Computed values

DFT-PBEsol gives a (110)-oriented surface of TiTaMoRh (F-43m) (6.6 Å thick) a surface energy of 2.83 J/m².
DFT (r2SCAN) predicts that Sn substituting for In in Ag5In (R3m) (1 in 4) (remark: doubtful) has a density of states within about 0.4 eV of the Fermi level of 0.246 states/eV per atom.